DFT results

TlTcHBr₆ (P1); HSE06; computed smallest direct gap: 2.28 eV
MnGeO (P1); r²SCAN; incompressibility: 65 GPa
Sr₄Hf₃ZrO₁₂ (P-1); r²SCAN; computed E_gap: 4.61 eV
CuInHfTe₃ (Pnma); r2SCAN+rVV10; formation energy from the elements: -0.56 eV atom⁻¹
RbAcPdO₃ (C2/m); r²SCAN; Rb 4p orbital occupancy per atom: 5.9; DOS-weighted average of E − E_VBM over occupied Rb 4p states: -10.77 eV; Pd 4d orbital occupancy per atom: 8.6; DOS-weighted average of E − E_VBM over occupied Pd 4d states: -2.55 eV; Ac 6d orbital occupancy per atom: 1.2; DOS-weighted average of E − E_VBM over occupied Ac 6d states: -3.12 eV
TlPO₂F₂ (thallium difluorophosphate) (Cmcm); r2SCAN+rVV10; average Bader volume of Tl: 30.3 Å3; average Bader volume of P: 2.9 Å3; average Bader volume of O: 18.1 Å3; average Bader volume of F: 13.8 Å3
SrZnO₂ (strontium zinc oxide) (Pna2₁); r²SCAN; Pugh ratio (K/G): 4.96; longitudinal sound velocity: 4.85 km/s; transverse wave speed c_T: 1.93 km/s; average speed of sound: 2.19 km/s; Debye characteristic temperature: 261 K; minimum phonon thermal conductivity: 0.77 W m⁻¹ K⁻¹
CoRuF₆ (R-3); r2SCAN+U; effective mass of electrons in the (001) plane: 17 m₀; electron effective mass along c: 36 m₀
Mg6Pt2Ag (P-3m1); r²SCAN; imaginary part of the interband dielectric function at 0.5 eV: 74; imaginary part of the interband dielectric function at 0.75 eV: 46; imaginary part of the interband dielectric function at 1 eV: 23; imaginary part of the interband dielectric function at 1.25 eV: 15; imaginary part of the interband dielectric function at 1.5 eV: 13; imaginary part of the interband dielectric function at 2 eV: 12
AgTe₂Se₃ (Immm); r2SCAN+rVV10; ε_1 at 633 nm: -12; ε_2 at 633 nm: 22
CaY2Te4 (Imma); r2SCAN+rVV10; Pugh ratio (K/G): 1.50; longitudinal sound velocity: 3.75 km/s; transverse wave speed c_T: 2.22 km/s; average speed of sound: 2.46 km/s; Debye characteristic temperature: 226 K; minimum phonon thermal conductivity: 0.43 W m⁻¹ K⁻¹
TiRu₃P₂ (Pmc2₁); r²SCAN; L* (CIELAB colour): 81; a*: 0.00; CIE b*: 3; C* value in CIELAB color space: 3